Task: estimate the DFT-r2SCAN result for BaNiGe (C2/m).
Answer: states at the Fermi level 0.58 per eV per atom

Task: estimate the r2SCAN+U result for monoclinic NaYbFeO3 (C2/m).
Answer: mean Bader basin volume (Na) 7.5 Å³, mean Bader basin volume (Yb) 12.2 Å³, mean Bader basin volume (Fe) 9.9 Å³ and mean Bader basin volume (O) 13.9 Å³